First-principles data

Compound	Symmetry	System	Method	Remark	Conduction-band effective mass [m₀]
MnPbIn2Cl6	R-3	-	PBEsol	-	0.91
HgPbS2	P3m1	at 2 GPa	GLLB-SC	-	0.26
Ag2Ge4O9	Pca2_1	-	vdW-DF-cx	-	0.28
LuLi2NaP2	P-3m1	-	r²SCAN	-	0.45
SnCdPb2Te4	R3m	-	r²SCAN	-	0.17
Fe2MgSr3O9	P-3m1	-1.5% biaxial strain in the (0001) plane	PBEsol	doubtful	2.28
AlAsSe	P21/m	-	rev-vdW-DF2	-	0.28
GaCd2LiS4	I-4	+4.5% biaxial strain in the (001) plane, other dimensions held	r²SCAN	-	0.22